Simulation summary

Crystal  Space group  System  Method  Remark  Free-to-bound emission linewidth at 300 K (hole capture in charge state 0) [eV]
Mg1 Se4 Zn3  P-43m  Ti-for-Mg substitution (Ti_Mg), chemically ordered alloy  DD-RSH-CAM  this method missed its lab check on levels  0.35